Simulation summary

ωB97X-D3(BJ) predicts that the gas-phase protolysis WH2Cp2 + HI → WH2CpI + CpH has a length of the reacting W–C bond in the first reactant of 2.22 Å, a MBO of the reacting W–C bond in reactant 1 of 2.46, a W Hirshfeld charge (first reactant) of 0.17 e, a length of the hydrogen–iodine bond that reacts in the second reactant of 1.61 Å and a MBO of the reacting H–I bond in reactant 2 of 0.99.
PBE0-D3(BJ) predicts that gaseous WMeF5 has a W-L bond length (L bound through C) of 2.106 Å, a shortest W–F bond distance between the central atom and a ligand of 1.838 Å, an upper end of the range of central W to ligand F distances of 1.850 Å, an intrinsic atomic orbital partial charge on the central tungsten of 2.35 e and a Bader charge of the central W atom of 3.28 e.